Simulation summary

Crystal, Space group, Functional, Remark, Volume [Å³ per atom]
AuV4C2S, P-6m2, r2SCAN+D3(BJ)-ATM, -, 11.7
Cd8S3O2SeTe2, Pmm2, DFT-r2SCAN, -, 25.4
CuAgSb, I4/mmm, MACE-MPA-0 (machine-learned potential), -, 19.3
CoCuSn4, R-3m, DFT-r2SCAN, -, 20.6
BaZn2AlGe, C2, PET-OMat-S (machine-learned potential), -, 22.4
Rh2YCeP2, Pc, PET-OMat-S (machine-learned potential), -, 19.0
AlCoTi, P63/mmc, SevenNet-l3i5 (machine-learned potential), -, 13.4
Ga2S2Te, I41md, DFT-r2SCAN, -, 26.0
Al3Co8B, P422, DFT-r2SCAN, -, 11.3
ordered ZrIBr0.25Cl0.75, P1, r2SCAN+D3(BJ), -, 28.8
NiSiO3, C2/c, DFT-r2SCAN, -, 10.7
Ba2Pt3Zn6, P-62m, DFT-r2SCAN, -, 21.0
ordered Cd0.8Hg0.2S0.8Se0.2, Cm, r2SCAN+rVV10, -, 25.8
Ni3Fe2, C2/m, r2SCAN+rVV10, -, 11.0
ordered Ba0.25Ca0.75Se, P4/mmm, DFT-HSE06, -, 29.2
Sn2LaLi, Cmcm, DFT-PBEsol, -, 24.3
Sr2Bi2O4BrCl, Pm, DFT-PBEsol, -, 22.1
Ag2MgSiS4, I-42m, MACE-MPA-0+D3(BJ) (machine-learned potential), -, 21.4
Cu8NiCoPt4, P2/m, DFT-PBEsol, -, 12.6
CoRh8, I4/mmm, MACE-MPA-0 (machine-learned potential), not the ground state, 13.9
Ag3PdNi4, Fmmm, DFT-PBEsol, -, 13.2
LaLuGa2O6, R32, MACE-MPA-0 (machine-learned potential), -, 11.6
ZnMg2Ba3, P4/mmm, DFT-r2SCAN, -, 39.0
BaSnNb2O8, C2/m, r2SCAN+rVV10, -, 16.6
SnFeRuZr, F-43m, DFT-r2SCAN, -, 15.9
SnAu4, I4/m, HISS, -, 18.4
Na6H2Cl3F, Cm, HSEsol, -, 17.7
LaLuO3 (lanthanum lutetium oxide), R-3, DFT-HSE06, -, 15.6
GaRu3, P63/mmc, DFT-PBEsol, -, 13.5
Pt3Rh3IrFe2, Cm, DFT-HSE06, not the ground state; doubtful, 14.1
ordered Mg0.6Zn0.1Hg0.3S0.2Te0.8, Cm, PET-MAD-S 1.6+D3(BJ) (machine-learned potential), -, 31.1
PbPtHf2, P4/mmm, DFT (LDA), -, 19.0